DFT results

According to MS2, K3SbSe3 in R3m (remark: doubtful) has an electron effective mass m* of 0.67 m_0.
According to TASK, BaCu2SiS4 in I-42m (remark: doubtful) has an electron effective mass m* of 0.49 m_0.
According to DFT-HSE06, In2Ga5Sb7 in R3m (remark: doubtful: the gap is so narrow that the bands may be inverted) has an electron effective mass m* of 0.02 m_0.
At the PBEsol+D3(BJ) level, LiAg2Ga3O6 (lithium silver gallium oxide) in C2/m shows an electron effective mass m* of 0.42 m_0.
At the BLYP+U+D3(BJ) level, CuAg2C3N3Se3 in Cm shows an electron effective mass m* of 0.46 m_0.
According to DFT-r2SCAN, SrYAgSSe2 in Cmcm has an electron effective mass m* of 0.63 m_0.
According to AM05, KRbRuO2Cl4 in I-4m2 (remark: doubtful) has an electron effective mass m* of 8.55 m_0.
At the DFT-HSE06 level, Mg3Zn2STe4 in Cm shows an electron effective mass m* of 0.17 m_0.
According to rVV10, Hf3S5Te in R3 has an electron effective mass m* of 0.59 m_0.
According to HLE17, Cu2InAlSSe3 in P1 has an electron effective mass m* of 0.18 m_0.
According to PBEsol+D3, NaSrAs in F-43m has an electron effective mass m* of 0.17 m_0.
At the DFT-PBEsol level, PbSc2GeO6 in R3 shows an electron effective mass m* of 0.75 m_0.